Formula & Space group & System & Theory & Remark & Result \\
\hline
aqueous cleavage of the Si-H bond of Si(SiH3)(NH2)(OH)-H (a cluster model of silicon with nitrogen) by HF2⁻ & - & 3 further explicit waters, etchant at 1 mol/L, an alternative to the lowest path found, associative path & DLPNO-CCSD(T)/CBS//B3LYP-D4 plus ωB97M-V/SMD solvation & this method missed its lab check & largest free energy barrier at 25 °C measured from the reactants or any preceding minimum 82.1 kJ/mol \\
MoN & Pnma & Ru migration by the vacancy mechanism, on Mo's site, paired with a vacancy of Mo, axes b < c < a, rich limits set by the pure elements or spontaneous vacancies, ignoring other compounds & optB86b-vdW on r²SCAN geometries & the same calculation in r2SCAN missed its lab check; the perfect host can distort, which makes this less sure; a lower path may be missing; diffusion in real samples may be far faster & activation energy of diffusion with equilibrium vacancies, Mo-rich 3.80 eV; activation energy of diffusion with equilibrium vacancies, N-rich 2.72 eV \\
NbI5 & P-1 & - & rev-vdW-DF2 & not checked against measurements; has imaginary modes & formation free energy at 200 °C including harmonic vibrational contributions, with solid Nb and I2 gas at 1 bar as reference states -0.447 eV/atom; formation free energy at 300 °C including harmonic vibrational contributions, with solid Nb and I2 gas at 1 bar as reference states -0.384 eV/atom; formation free energy at 400 °C including harmonic vibrational contributions, with solid Nb and I2 gas at 1 bar as reference states -0.323 eV/atom \\
amorphous InGaZnO$_4$ (a-InGaZnO$_4$) & - & Ga atom (bonded to 5 O; 2.46 Å from the defect) at interstitial H (charge -1; as a hydroxyl; nearest metals Ga at 2.4 Å, Ga at 2.5 Å, Zn at 2.8 Å, Ga at 2.9 Å and Ga at 3.1 Å) & DFT (r2SCAN) & such values missed their lab check; a learned potential made the glass; metals trap two of the electrons, and in HSE06 such forms are almost never as stable as charge +1 & nuclear quadrupole coupling constant C_Q of ⁷¹Ga -18.1 MHz; electric-field-gradient (EFG) asymmetry η 0.48 \\